Formula; Space group; Method; Remark; Maximum zone-center phonon frequency (no LO-TO splitting) [cm⁻¹]
Ca3InGa; #63; MACE-MPA-0 (machine-learned potential); without LO-TO splitting; 167